DFT results

Crystal, Space group, Case, Theory, Remark, Surface energy [J/m²]
rhombohedral Ce₂SeF₄, "R3̄m, rhombohedral", "(101̄1) surface, film thickness 3.5 Å", SevenNet-l3i5+D3(BJ) (machine-learned potential), -, 0.8
orthorhombic LaCoGe₂, "Cmcm, orthorhombic", "(001) surface, film thickness 12.6 Å", HSE, doubtful: it includes the strain energy of another functional's geometry, 1.3
hexagonal TiAuAl, "P6₃/mmc, hexagonal", "(112̄0) surface, film thickness 8.8 Å", HSE12s, doubtful: it includes the strain energy of another functional's geometry, 1.8
monoclinic Ti₂TaAl₉, "C2/m, monoclinic", "(100) surface, film thickness 20.5 Å", PET-MAD-S 1.6 (machine-learned potential), -, 1.7
tetragonal ScRu₄Sn₆, "I4̄2m, tetragonal", "(100) surface, film thickness 10.2 Å", PET-OMAD-S (machine-learned potential), -, 1.7
Ba2Cu3O5, Immm, "(010) surface, 7.9 Å film", GGA-PBEsol, -, 0.8
tetragonal EuAu₂Ge₂, "I4/mmm, tetragonal", "(100) surface, film thickness 4.4 Å", HSE, doubtful: it includes the strain energy of another functional's geometry, 0.8
SrPdP, P63/mmc, "(11-20) surface, 4.1 Å film", r²SCAN, -, 1.1
monoclinic MgTl₂Cl₄, "C2/m, monoclinic", "(110) surface, film thickness 10.8 Å", HISS, doubtful: it includes the strain energy of another functional's geometry, 0.1
tetragonal PtCu₂, "I4₁/amd, tetragonal", "(001) surface, film thickness 16.7 Å", r²SCAN, -, 1.9
monoclinic Sn₅S₆, "C2/m, monoclinic", "(010) surface, film thickness 11.2 Å", GGA-PBEsol, -, 0.5
monoclinic AuSn₃Sb, "P2₁/c, monoclinic", "(001) surface, film thickness 17.8 Å", r²SCAN, -, 0.3